First-principles data

compound; system; functional; remark; result
gaseous WOCl4(NHMe2)⁻; doublet, anion of: tetrachloro(dimethylamine)oxotungsten; ωB97X-D3(BJ); -; "Hirshfeld charge on W 0.47 e; Hirshfeld charge on O -0.32 e; minimum Hirshfeld atomic charge q(Cl) -0.30 e; most positive stockholder (Hirshfeld) charge of any Cl atom -0.28 e; Hirshfeld charge on the dimethylamine ligand 0.00 e; Hirshfeld spin on W 0.82"
gaseous WO(OMe)2; name: dimethoxooxotungsten; ωB97X-D3(BJ); -; "Hirshfeld charge on W 0.52 e; net Hirshfeld charge on the single-atom oxygen ligand of the central tungsten -0.35 e; Hirshfeld q(OMe) per ligand -0.08 e"
gaseous WOI⁻; triplet, anion of: iodooxotungsten; ωB97X-D3(BJ); a ground state's spin is unsure; "Hirshfeld charge on W -0.17 e; Hirshfeld charge on O -0.43 e; Hirshfeld charge on I -0.40 e; Hirshfeld spin on W 2.03; Hirshfeld spin on O -0.06; Hirshfeld spin on I 0.03"
gaseous WO2H(OiPr)⁻; doublet, anion of: hydrido(isopropoxo)dioxotungsten; ωB97X-D3(BJ); -; "Hirshfeld charge on W 0.47 e; charge from Hirshfeld population analysis on each terminal O bound to the central W -0.48 e; net Hirshfeld charge on the single-atom hydrogen ligand of the central tungsten -0.16 e; q_Hirshfeld(OiPr) -0.35 e; Hirshfeld spin on W 0.82; Hirshfeld spin population of each monatomic O ligand on the central W 0.02"
gaseous W(NtBu)2⁺; doublet, cation of: bis(tert-butylimido)tungsten; ωB97X-D3(BJ); -; "Hirshfeld charge on W 0.89 e; Hirshfeld charge on each tert-butylimido ligand 0.06 e; Hirshfeld spin on W 1.11; Hirshfeld spin population on each tert-butylimido ligand -0.06"
gaseous WSCl2; name: dichlorosulfidotungsten; ωB97X-D3(BJ); a ground state's spin is unsure; "Hirshfeld charge on W 0.44 e; Hirshfeld charge on S -0.15 e; Hirshfeld partial charge on each chlorine atom -0.14 e; Hirshfeld spin on W 1.91; Hirshfeld spin on S -0.10; Hirshfeld spin density on each chlorine atom 0.10"
gaseous WH2Cl2⁻; quartet, anion of: dichlorodihydridotungsten; ωB97X-D3(BJ); -; "Hirshfeld charge on W 0.10 e; Hirshfeld partial charge on each hydrogen atom -0.16 e; Hirshfeld partial charge on each chlorine atom -0.39 e; Hirshfeld spin on W 2.61; Hirshfeld spin density on each hydrogen atom 0.04; Hirshfeld spin density on each chlorine atom 0.15"
gaseous W(PF3)2⁻; doublet, anion of: bis(trifluorophosphine)tungsten; ωB97X-D3(BJ); -; "Hirshfeld charge on W -0.20 e; Hirshfeld charge on each trifluorophosphine ligand -0.40 e; Hirshfeld spin on W 1.03; Hirshfeld spin population on each trifluorophosphine ligand -0.01"
gaseous WH2F3⁻; singlet, anion of: trifluorodihydridotungsten; ωB97X-D3(BJ); a ground state's spin is unsure; "Hirshfeld charge on W 0.20 e; Hirshfeld partial charge on each hydrogen atom -0.16 e; minimum Hirshfeld atomic charge q(F) -0.36 e; most positive stockholder (Hirshfeld) charge of any F atom -0.26 e"
gaseous W(CO)(N2)⁻; doublet, anion of: carbonyl(dinitrogen)tungsten; ωB97X-D3(BJ); -; "Hirshfeld charge on W -0.30 e; Hirshfeld charge of the carbonyl ligand -0.45 e; Hirshfeld charge on the dinitrogen ligand -0.25 e; Hirshfeld spin on W 0.66; Hirshfeld spin on the bound CO -0.03; Hirshfeld spin population on the dinitrogen ligand 0.36"
gaseous WH2F⁺; triplet, cation of: fluorodihydridotungsten; ωB97X-D3(BJ); -; "Hirshfeld charge on W 1.08 e; Hirshfeld partial charge on each hydrogen atom -0.02 e; Hirshfeld charge on F -0.05 e; Hirshfeld spin on W 1.99; Hirshfeld spin density on each hydrogen atom 0.01; Hirshfeld spin on F 0.00"
gaseous WH4; name: tungsten tetrahydride; ωB97X-D3(BJ); -; "Hirshfeld charge on W 0.45 e; Hirshfeld partial charge on each hydrogen atom -0.11 e; Hirshfeld spin on W 1.90; Hirshfeld spin density on each hydrogen atom 0.02"
gaseous WF5(NH2)⁻; doublet, anion of: amidopentafluorotungsten; ωB97X-D3(BJ); -; "Hirshfeld charge on W 0.64 e; minimum Hirshfeld atomic charge q(F) -0.34 e; most positive stockholder (Hirshfeld) charge of any F atom -0.26 e; sum of Hirshfeld atomic charges in the amido ligand -0.17 e; Hirshfeld spin on W 0.79; lowest Hirshfeld atomic spin density among the F atoms 0.00"
gaseous WO2F2; name: difluorodioxotungsten; ωB97X-D3(BJ); -; "Hirshfeld charge on W 1.00 e; Hirshfeld partial charge on each oxygen atom -0.32 e; Hirshfeld partial charge on each fluorine atom -0.18 e"
gaseous W(OH)3; name: trihydroxotungsten; ωB97X-D3(BJ); a ground state's spin is unsure; "Hirshfeld charge on W 0.56 e; Hirshfeld partial charge of each hydroxide ligand -0.18 e; Hirshfeld spin on W 2.69; Hirshfeld spin population per hydroxo ligand 0.10"
gaseous WF5(OH); name: pentafluoro(hydroxo)tungsten; ωB97X-D3(BJ); -; "Hirshfeld charge on W 0.96 e; Hirshfeld partial charge on each fluorine atom -0.18 e; hydroxo ligand Hirshfeld charge q(OH) -0.03 e"